DFT results

We ran r2SCAN+rVV10 on tetragonal (P42/nmc) ZrO2 co-doped with 9.38 at.% Sc and 9.38 at.% V (cation basis) (stress-free, one quasi-random Zr26Sc3V3O64 cell) and found that its mean net Bader charge of Sc is 2.14 e, its mean net Bader charge of Zr is 2.69 e, its mean net Bader charge of V is 2.32 e and its mean net Bader charge of O is -1.30 e. We ran r2SCAN+rVV10 on Sc-doped monoclinic HfO2 (P21/c) with Sc on 6.25% of cation sites and charge-compensating vacancies on 1.56% of O sites (clamped to the polar phase's (001) plane at -1% biaxial strain, in its own lowest orientation, one quasi-random Hf30Sc2O63 cell) and found that its mean net Bader charge of Sc is 2.10 e, its mean net Bader charge of Hf is 2.71 e and its mean net Bader charge of O is -1.36 e. We ran r2SCAN+rVV10 on Sc-doped monoclinic Hf0.5Zr0.5O2 (P21/c) with Sc on 6.25% of cation sites and charge-compensating vacancies on 1.56% of O sites (clamped to the polar phase's (001) plane at +3% biaxial strain, in its own lowest orientation, one quasi-random Hf15Zr15Sc2O63 cell) and found that its mean net Bader charge of Sc is 2.12 e, its mean net Bader charge of Hf is 2.72 e, its mean net Bader charge of Zr is 2.68 e and its mean net Bader charge of O is -1.35 e. When tetragonal (P42/nmc) Hf0.5Zr0.5O2 co-doped with 6.25 at.% Sc and 6.25 at.% Ta (cation basis) (stress-free, one quasi-random Hf14Zr14Sc2Ta2O64 cell) is calculated with r2SCAN+rVV10, the mean net Bader charge of Sc is 2.14 e, the mean net Bader charge of Hf is 2.74 e, the mean net Bader charge of Zr is 2.70 e, the mean net Bader charge of Ta is 3.03 e and the mean net Bader charge of O is -1.35 e. When tetragonal (P42/nmc) ZrO2 with Sc on 6.25% of the cation sites and compensating vacancies on 1.56% of the O sites (stress-free, one quasi-random Zr30Sc2O63 cell) is calculated with r2SCAN+rVV10, the mean net Bader charge of Sc is 2.12 e, the mean net Bader charge of Zr is 2.69 e and the mean net Bader charge of O is -1.35 e. We ran r2SCAN+rVV10 on polar o-ZrO2 with 6.25% of the cations replaced by Sc and 1.56% of the O sites left vacant as compensation ((001) film at +3% biaxial strain, one quasi-random Zr30Sc2O63 cell) and found that its mean net Bader charge of Sc is 2.12 e, its mean net Bader charge of Zr is 2.69 e and its mean net Bader charge of O is -1.35 e. When Sc/V co-substituted Pca2₁ ZrO2 (Sc on 3.12% of cation sites, V on 3.12% of cation sites) (stress-free, one quasi-random Zr30ScVO64 cell) is calculated with r2SCAN+rVV10, the mean net Bader charge of Sc is 2.14 e, the mean net Bader charge of Zr is 2.69 e, the mean net Bader charge of V is 2.36 e and the mean net Bader charge of O is -1.33 e. When antipolar Pbca ZrO2 co-doped with 6.25% Sc on the cation sublattice and 3.12% F on the anion sublattice (stress-free, one quasi-random Zr30Sc2O62F2 cell) is calculated with r2SCAN+rVV10, the mean net Bader charge of Sc is 2.14 e, the mean net Bader charge of Zr is 2.69 e, the mean net Bader charge of O is -1.34 e and the mean net Bader charge of F is -0.82 e. We ran r2SCAN+rVV10 on antipolar Pbca HfO2 co-doped with 12.5% Sc on the cation sublattice and 6.25% F on the anion sublattice (stress-free, one quasi-random Hf28Sc4O60F4 cell) and found that its mean net Bader charge of Sc is 2.14 e, its mean net Bader charge of Hf is 2.73 e, its mean net Bader charge of O is -1.36 e and its mean net Bader charge of F is -0.82 e. We ran r2SCAN+rVV10 on Sc-Nb co-doped m-ZrO2 (P21/c), 12.5 cat% Sc and 12.5 cat% Nb (stress-free, one quasi-random Zr24Sc4Nb4O64 cell) and found that its mean net Bader charge of Sc is 2.12 e, its mean net Bader charge of Zr is 2.68 e, its mean net Bader charge of Nb is 2.88 e and its mean net Bader charge of O is -1.32 e. We ran r2SCAN+rVV10 on monoclinic (P21/c) HfO2 where Sc occupies 3.12% of the cation sites and F occupies 1.56% of the anion sites (stress-free, one quasi-random Hf31ScO63F cell) and found that its mean net Bader charge of Sc is 2.14 e, its mean net Bader charge of Hf is 2.72 e, its mean net Bader charge of O is -1.36 e and its mean net Bader charge of F is -0.80 e. We ran r2SCAN+rVV10 on monoclinic (P21/c) HfO2 where Sc occupies 6.25% of the cation sites and F occupies 3.12% of the anion sites (stress-free, one quasi-random Hf30Sc2O62F2 cell) and found that its mean net Bader charge of Sc is 2.14 e, its mean net Bader charge of Hf is 2.72 e, its mean net Bader charge of O is -1.36 e and its mean net Bader charge of F is -0.81 e. When Sc/Ta co-substituted Pca2₁ ZrO2 (Sc on 6.25% of cation sites, Ta on 6.25% of cation sites) (stress-free, one quasi-random Zr28Sc2Ta2O64 cell) is calculated with r2SCAN+rVV10, the mean net Bader charge of Sc is 2.13 e, the mean net Bader charge of Zr is 2.69 e, the mean net Bader charge of Ta is 3.04 e and the mean net Bader charge of O is -1.34 e. When zinc blende Al0.67Sc0.33N with Ti on 18.8% of the cation sites and compensating vacancies on 6.25% of the cation sites (stress-free, one quasi-random Al20Sc16Ti9N48 cell) is calculated with r2SCAN+rVV10, the mean net Bader charge of Sc is 1.89 e, the mean net Bader charge of Al is 2.48 e, the mean net Bader charge of Ti is 1.99 e and the mean net Bader charge of N is -2.04 e. When ZrO2 in the tetragonal P42/nmc structure with Sc replacing 18.8% of the cations, charge-balanced by vacancies on 4.69% of the O sites (stress-free, one quasi-random Zr26Sc6O61 cell) is calculated with r2SCAN+rVV10, the mean net Bader charge of Sc is 2.12 e, the mean net Bader charge of Zr is 2.69 e and the mean net Bader charge of O is -1.35 e. When Sc-Nb co-doped m-Hf0.5Zr0.5O2 (P21/c), 12.5 cat% Sc and 12.5 cat% Nb (stress-free, one quasi-random Hf12Zr12Sc4Nb4O64 cell) is calculated with r2SCAN+rVV10, the mean net Bader charge of Sc is 2.12 e, the mean net Bader charge of Hf is 2.72 e, the mean net Bader charge of Zr is 2.68 e, the mean net Bader charge of Nb is 2.88 e and the mean net Bader charge of O is -1.32 e.